First-principles data

Formula	Space group	Case	Theory	Remark	Result
Cr2InS4	I41/amd	molybdenum substituting for chromium, on 1 of 8 sublattice sites	PBEsol	-	density of states within about 0.4 eV of the Fermi level 0.505 states/eV per atom; spin polarisation near the Fermi level -11.73 %; net spin moment of the cell 21.66 μB; largest spin moment on one atom 2.716 μB
Cr3Si-type Mo3Si	-	-	HSEsol	-	density of states within about 0.4 eV of the Fermi level 0.383 states/eV per atom
Rh2AgGa2	P4/mbm	neutral antisite rhodium on the silver sublattice, 30-atom supercell	r²SCAN+SOC	-	density of states within about 0.4 eV of the Fermi level 0.422 states/eV per atom
TiTa3Mn8	P3m1	neutral manganese vacancy (site 1 of 4), 36-atom supercell	r2SCAN	doubtful: the cells may be in different spin or electronic states, so their differences needn't come from the stated change	density of states within about 0.4 eV of the Fermi level 0.862 states/eV per atom; spin polarisation near the Fermi level -1.68 %; net spin moment of the cell 26.35 μB; largest spin moment on one atom 2.882 μB
YGa2	P6/mmm	-	PBEsol	-	density of states within about 0.4 eV of the Fermi level 0.441 states/eV per atom; shear modulus (Hill average) 60.40 GPa; Young's modulus (Hill average) 145.4 GPa; elastic constant C11 191.6 GPa; elastic constant C12 58.06 GPa; elastic constant C13 42.34 GPa
Pd12CuIn3	P4/mmm	-	r²SCAN+D3(BJ)-ATM+SOC	-	density of states within about 0.4 eV of the Fermi level 0.738 states/eV per atom
NiSi2	Fm-3m	-	PBEsol	-	density of states within about 0.4 eV of the Fermi level 0.293 states/eV per atom
Pt5Pd2Zn	Pbam	iron substituting for palladium, on 1 of 8 sublattice sites	HISS	-	density of states within about 0.4 eV of the Fermi level 0.459 states/eV per atom; spin polarisation near the Fermi level -25.62 %; net spin moment of the cell 11.86 μB; largest spin moment on one atom 3.862 μB